1. CrVO3 (R-3): r2SCAN+U ΔE<sub>f</sub> -2.44 eV atom⁻¹
2. rhombohedral Pu<sub>6</sub>AuRb<sub>5</sub>Cl<sub>36</sub> (R3): r2SCAN+U ΔE<sub>f</sub> -1.71 eV atom⁻¹
3. tetragonal Bi<sub>4</sub>Re<sub>16</sub>Ta<sub>14</sub>Hf<sub>4</sub>Li (P4/mmm): r²SCAN weighted surface energy γ̄ (Wulff shape) 0.61 J/m2, area fraction of the dominant facet family in the Wulff shape 84 %, equilibrium morphology flatness 9.7, elongation of the equilibrium crystal habit 1, ECS sphericity 0.44
4. trigonal Be<sub>3</sub>ZnLiAsTe<sub>3</sub> (P3m1): r²SCAN B<sub>0</sub> 50 GPa